chalcopyrite CdSiP2
functional: r2SCAN
density: 3.97 g/cm³
energy above competing phases: -114 meV/atom
cohesive energy: 3.42 eV/atom
expt.: density = 4 g/cm³ (chalcopyrite)

orthorhombic Ti5NbRh6 (Immm, No. 71)
functional: r2SCAN
bulk modulus: 212 GPa

tetragonal B2CS (I-42d, No. 122), hydrogen at an interstitial site
functional: the study of a defect (r²SCAN+rVV10, against HSE06's band edges)
defect's formation energy in mid-gap, under the growth that favours it: 2.78 eV

monoclinic HfV3O9 (Cc, No. 9)
functional: r²SCAN+U
density: 4.44 g/cm³
energy above competing phases: 48 meV/atom

orthorhombic Y3BiTe2 (Immm, No. 71)
functional: r²SCAN+rVV10
formation energy: -1.43 eV/atom

orthorhombic Sr3PtSb2 (Pnma, No. 62)
functional: r²SCAN+rVV10
formation energy: -1.16 eV/atom

PdSO3 (P21/m)
functional: r2SCAN
electronic permittivity by r2SCAN: 4.88

orthorhombic Co5Ga6 (Immm, No. 71)
functional: r2SCAN
magnetic moment: 0.00 μB/atom